First-principles data

LC-ωPBE run on K2AuI3Br2 (P-1) finished: computed lowest direct band-gap energy E_dir = 4.579 eV
PBEsol run on AlNiRu6 (P4/mmm), using the NiCu6Al cell parameters finished: incompressibility = 513 GPa
SevenNet-0 (machine-learned potential) run on CaO3Zn2 (Immm) finished: frequency of the lowest Γ-point optical mode (negative values denote imaginary frequencies) = -111.9 cm⁻¹
PBEsol run on CrNi12Sn3 (P4/mmm) finished: N(E) within ~0.4 eV of EF = 0.829 states/eV per atom, DOS spin polarization near EF = 27.63 %, largest atomic spin magnetic moment = 1.582 Bohr magnetons
MACE-MPA-0 (machine-learned potential) run on CMo (F-43m) finished: incompressibility = 154 GPa
LDA run on BiTeSe3 (P21/m), at 2 GPa finished: N(E) within ~0.2 eV of EF = 0.346 states/eV per atom
HSE06+D3(BJ) run on Mg2ScAs2 (P-3m1), -2% biaxial strain in the (10-10) plane finished: N(E) within ~0.2 eV of EF = 0.349 states/eV per atom, strain energy Es = 5.533 meV per atom, average in-plane stress (tensile positive) = -2.379 GPa
PBEsol run on CoNiRu5 (R3m), using the Fe5CoNi cell parameters finished: average distance from each atom to its closest neighbor = 2.363 angstrom, average nearest-neighbor distance at the 12-coordinate Ru site = 2.454 angstrom
r2SCAN run on TaWNb2Si4P4 (I4mm) finished: incompressibility = 187 GPa
mBEEF run on NbSe6Te2W3 (P-6m2), -1.6% strain applied along the [1-100] axis finished: N(E) within ~0.4 eV of EF = 0.238 states/eV per atom
HSE06 run on AgIn2Zn (R-3m) finished: computed bandgap = 0.00 eV
GLLB-SC run on SrCaSnPbTe4 (P2/m), +3% uniaxial strain along [010] finished: conduction-band effective mass = 0.24 m_e
HSE06 run on HfPtS3Te (P3m1), +3% strain applied along the [0001] axis finished: computed bandgap = 0.80 eV
HSE06 run on FeRhPtAu5 (Pmm2) finished: computed bandgap = 0.00 eV
vdW-DF2 run on ordered Na0.5Li0.5SnCl3 (R3) finished: computed lowest direct band-gap energy E_dir = 3.453 eV
BEEF-vdW run on CdSc2Zr (P4/mmm) finished: mean atomic volume = 23.1 Å³/atom
PBEsol run on Cs4Mg2Cd2Sb3As (Fmm2), at 2 GPa (remark: doubtful: the gap is so narrow that the bands may be inverted) finished: hole conductivity effective mass (directional harmonic mean) = 0.357 m_e
PBEsol run on CrC2 (P6/mmm) (remark: not the ground state) finished: formation energy = 0.90 eV atom⁻¹
PET-OMat-S (machine-learned potential) run on PbSe2Zn (P4/mmm) finished: frequency of the lowest Γ-point optical mode (negative values denote imaginary frequencies) = -103.5 cm⁻¹
LDA run on ordered Mg4Ag3Al0.5Ga0.5 (I4/mmm) finished: computed bandgap = 0.00 eV
SevenNet-l3i5 (machine-learned potential) run on AlIrZr (P-62m) finished: formation energy = -0.94 eV atom⁻¹
TASK run on Sb7AlN4P4 (P3m1) (remark: doubtful: the gap is so narrow that the bands may be crossed or inverted) finished: computed bandgap = 0.13 eV
PET-OMat-S (machine-learned potential) run on Sr2SbI (R-3m) finished: incompressibility = 21 GPa
HSE06 run on AlCsF6Hg (P312) (remark: doubtful: two programs disagree under PBEsol) finished: hole conductivity effective mass (directional harmonic mean) = 6.451 m_e